DFT results

Q: What does DFT-r2SCAN give for Cu_Si substitutional defect at the coincidence-site interface of tetragonal-phase MoSi₂(110) and Ta-terminated WC-structured TaN(0001) (solute replacing Si, d = 1.0 Å from the interface plane, solute density 1/0.71 nm⁻², coincidence cell 4:9, twist 0.1°, ε(TaN) = 2.8%, 2.5%) (remark: not checked against measurements; an idealized interface, with no sites tried inside the TaN)?
A: The segregation energy from a substitutional site in bulk MoSi2 (negative if bound) is -1.07 eV.

Task: estimate the DFT-r2SCAN result for As substituted for Si at the (211) twin boundary of C11b-type MoSi₂ (solute on the Si site 2.0 Å away from the interface plane, boundary area of 0.85 nm² per solute atom) (remark: not checked against measurements).
Answer: segregation energy from a substitutional site in bulk MoSi2 (negative if bound) 0.12 eV